First-principles data

Formula & Space group & Theory & Result & measured \\
\hline
In2TeS4 & No. 12 & HSE06+D3 & calculated energy band gap 1.7 eV & - \\
La2Te3 & No. 167 & PBEsol & formation energy -1.4 eV per atom & La2Te3 (I-43d): formation enthalpy -784.9 kJ/mol \\